SiO2(101) (α-cristobalite) with 4.9 F nm⁻², ligand transfer F* + HCl → Cl* + HF, which hands Cl to a top Si atom (originally bonded to 3 O and 1 F), cell area 1.63 nm² / transition-state theory on HSE06-D3(BJ)//r²SCAN+rVV10 (remark: r2SCAN+rVV10 missed its lab check on barriers) / log10 of the reaction rate per free site (s⁻¹) from the gas at 1 Torr and 150 °C: -16.6 / log10 of the reaction rate per free site (s⁻¹) from the gas at 1 Torr and 250 °C: -12.9 / log10 of the reaction rate per free site (s⁻¹) from the gas at 1 Torr and 350 °C: -10.4 / log10 of the rate constant (s⁻¹) from the adsorbed state at 150 °C: -10.2 / log10 of the rate constant (s⁻¹) from the adsorbed state at 250 °C: -6.2 / log10 of the rate constant (s⁻¹) from the adsorbed state at 350 °C: -3.4
mono-F-terminated Si(100)-(2×1) (one F bonded to each dimer atom), etch step (*Ge)(*Si)SiF2 + HF(g) → (*Si)SiF3 + *GeH (HF breaking the Si-Ge back bond; once the site has reacted with 1 F2; Ge in place of one of the site's Si neighbours), cell area 1.18 nm² / transition-state theory on ωB97M-V//r²SCAN+rVV10 (remark: r2SCAN+rVV10 missed its lab check on barriers) / log10 of the reaction rate per free site (s⁻¹) from the gas at 1 Torr and 25 °C: -16.7 / log10 of the reaction rate per free site (s⁻¹) from the gas at 1 Torr and 250 °C: -8.4 / log10 of the reaction rate per free site (s⁻¹) from the gas at 1 Torr and 600 °C: -3.9 / log10 of the rate constant (s⁻¹) from the adsorbed state at 25 °C: -12.3 / log10 of the rate constant (s⁻¹) from the adsorbed state at 250 °C: -1.9 / log10 of the rate constant (s⁻¹) from the adsorbed state at 600 °C: 3.7
otherwise H-covered Si(001)-2×1, reaction SiH3CH3(g) → SiH3* + CH3* (dissociative adsorption) at neighbouring atoms of two dimers in one row (bare Ge and bare Ge), 2.36 nm² cell / transition-state theory on r²SCAN+rVV10 (remark: this method missed its lab check on barriers) / log10 of the reaction rate per free site in s⁻¹ from the gas at 1 Torr and 400 °C: -4.6 / log10 of the reaction rate per free site in s⁻¹ from the gas at 1 Torr and 600 °C: -3.1 / log10 of the reaction rate per free site in s⁻¹ from the gas at 1 Torr and 800 °C: -2.2 / log10 of the reaction rate per free site in s⁻¹ from the gas at 1 Torr and 1000 °C: -1.5 / log10 of the rate constant in s⁻¹ from the adsorbed state at 400 °C: 3.2 / log10 of the rate constant in s⁻¹ from the adsorbed state at 600 °C: 5.2
H-precovered GaN(0001), reaction site excepted, reaction H2(g) + C2H5* → H* + C2H6(g) (exchange with a surface group; the molecule's H atom bonds to the surface group's C atom, and the rest of the molecule stays on the surface) at a surface Ga atom, fractional H surface coverage 0.75, Ga-H at a neighbouring site, slab supercell with 1.05 nm² surface area per side / transition-state theory on RPBE//r²SCAN+rVV10 (remark: not checked against measurements) / log10 of the reaction rate per free site in s⁻¹ from the gas at 1 Torr and 700 °C: -1.6 / log10 of the reaction rate per free site in s⁻¹ from the gas at 1 Torr and 900 °C: -0.7 / log10 of the reaction rate per free site in s⁻¹ from the gas at 1 Torr and 1100 °C: 0.0
β-Si3N4(0001) terminated with 6.0 NH2 and 6.0 NH groups per nm², reaction N-GaMe2* + NH3 → N-GaMe(NH2)* + CH4 (co-reactant's ligand exchange; following N-H* + GaMe3 → N-GaMe2* + CH4; the grafted Ga is bonded to one N and one NH2 of the surface), surface supercell of 1.50 nm² / transition-state theory on HSE06-D3(BJ)//r²SCAN+rVV10 (remark: r2SCAN+rVV10 missed its lab check on barriers) / log10 of the reaction rate per free site in s⁻¹ from the gas at 1 Torr and 100 °C: -11.8 / log10 of the reaction rate per free site in s⁻¹ from the gas at 1 Torr and 200 °C: -8.4 / log10 of the reaction rate per free site in s⁻¹ from the gas at 1 Torr and 300 °C: -6.2 / log10 of the reaction rate per free site in s⁻¹ from the gas at 1 Torr and 400 °C: -4.6 / log10 of the rate constant in s⁻¹ from the adsorbed state at 100 °C: -7.0 / log10 of the rate constant in s⁻¹ from the adsorbed state at 200 °C: -2.5